Task: estimate the ωB97M-V//ωB97X-D3(BJ) result for the gas-phase dissociation WF(NH2)⁻ → WF + NH2⁻ (remark: not checked against measurements).
Answer: dissociation energy (T = 0 K) 4.76 eV

Q: What does ωB97M-V//ωB97X-D3(BJ) give for O loss from TeO2Cl2⁺ to give TeOCl2⁺ in the gas phase (remark: not checked against measurements; unsure, as CCSD(T) disagrees)?
A: The dissociation energy (T = 0 K) is 1.05 eV.